{"formula": "Hf2 O6 Ti1", "sg": "Pbcn, no. 60", "xc": "r²SCAN", "calculated VBM–CBM gap [eV]": 3.82}
{"formula": "Li2HfTiRh2GeSi", "sg": "R3m", "xc": "r2SCANh", "net magnetic moment μ [μB per atom]": 0.00}